Simulation summary

Within PET-OMat-S (machine-learned potential), CoPd3Zr2Si4 (C222) is found to have a Hill-averaged shear modulus G_H of 61.79 GPa, a polycrystalline Young's modulus (Hill) of 164.2 GPa, a highest Γ-point phonon frequency of the simulation cell of 501.2 cm^-1, an energy relative to the composition-weighted average of Co2ZrSi2 and Pd2ZrSi2 in their I4/mmm forms of 27.11 meV/atom, a Poisson's ratio ν_H in the Hill approximation of 0.329 and a longitudinal acoustic velocity (polycrystalline average) of 5.776 km/s.
Within PET-OMat-S (machine-learned potential), Cs2NiCl5 (I4mm) is found to have a Hill-averaged shear modulus G_H of 4.73 GPa, a polycrystalline Young's modulus (Hill) of 12.18 GPa, an elastic stiffness constant C11 of 14.38 GPa, an elastic stiffness constant C12 of 5.88 GPa, an elastic stiffness constant C13 of 7.64 GPa and an elastic stiffness constant C33 of 15.33 GPa.
Within PET-MAD-S 1.6 (machine-learned potential), NaLiZnTe2 (P3m1) is found to have a Hill-averaged shear modulus G_H of 16.18 GPa, a polycrystalline Young's modulus (Hill) of 40.44 GPa, an elastic stiffness constant C11 of 60.47 GPa, an elastic stiffness constant C12 of 19.14 GPa, an elastic stiffness constant C13 of 11.97 GPa and an elastic stiffness constant C33 of 41.60 GPa.
Within PET-OMat-S (machine-learned potential), TiAuCu2 (Fm-3m) is found to have a Hill-averaged shear modulus G_H of 37.13 GPa, a polycrystalline Young's modulus (Hill) of 102.9 GPa, a highest Γ-point phonon frequency of the simulation cell of 232.8 cm^-1 and a Poisson's ratio ν_H in the Hill approximation of 0.385.
CaScPt2Al (I-4m2) was studied in PET-MAD-S 1.6 (machine-learned potential), where its Hill-averaged shear modulus G_H equals 29.54 GPa, its polycrystalline Young's modulus (Hill) equals 80.11 GPa, its elastic stiffness constant C11 equals 113.2 GPa, its elastic stiffness constant C12 equals 75.38 GPa, its elastic stiffness constant C13 equals 77.74 GPa and its elastic stiffness constant C33 equals 156.7 GPa.
BeV2O6 (C2) was studied in PBEsol, where its Hill-averaged shear modulus G_H equals 40.62 GPa, its polycrystalline Young's modulus (Hill) equals 96.53 GPa and its Poisson's ratio ν_H in the Hill approximation equals 0.188.
Within PET-OMat-S (machine-learned potential), CaMgPt2Al (I-4m2) is found to have a Hill-averaged shear modulus G_H of 27.80 GPa, a polycrystalline Young's modulus (Hill) of 75.38 GPa, an elastic stiffness constant C11 of 107.5 GPa, an elastic stiffness constant C12 of 66.40 GPa, an elastic stiffness constant C13 of 75.27 GPa and an elastic stiffness constant C33 of 148.4 GPa.
Sn2Si5C6Ge (R3m) was studied in PET-MAD-S 1.6 (machine-learned potential), where its Hill-averaged shear modulus G_H equals 106.5 GPa, its polycrystalline Young's modulus (Hill) equals 263.0 GPa, its elastic stiffness constant C11 equals 312.3 GPa, its elastic stiffness constant C12 equals 88.62 GPa, its elastic stiffness constant C13 equals 77.17 GPa and its elastic stiffness constant C33 equals 382.6 GPa.